1. HfZrO4 (Pc), (010) surface, 15.9 Å film: DFT-PBEsol computed direct gap Eg,dir 3.703 eV
2. In5GaSe4S2 (Cm), isolated sheet, 2-layer stack: HSE06@PBE computed direct gap Eg,dir 1.852 eV